* Bi1 Hg1 N1 Zr2 (P-3m1, trigonal): DFT-r2SCAN total magnetic moment per atom 0.00 μB/atom
* LuCu2Si2 (I4/mmm): DFT-r2SCAN total magnetic moment per atom 0.00 μB/atom
* Lu<sub>2</sub>S<sub>3</sub> (lutetium sulfide) (Pnma, orthorhombic): DFT-r2SCAN total magnetic moment per atom 0.00 μB/atom
* Hf2 In1 O8 Ta1 (C2/c, monoclinic): DFT-r2SCAN total magnetic moment per atom 0.00 μB/atom
* Al8 Cu4 La1 (I4/mmm, tetragonal): DFT-r2SCAN total magnetic moment per atom 0.00 μB/atom
* Al1 Os4 Si3 (I4/mmm, tetragonal): DFT-r2SCAN total magnetic moment per atom 0.00 μB/atom
* Cl2 F2 Hf1 (I4/mmm, tetragonal): DFT-r2SCAN total magnetic moment per atom 0.00 μB/atom
* H1 Mo1 O5 Rb3 (Cc, monoclinic): DFT-r2SCAN total magnetic moment per atom 0.00 μB/atom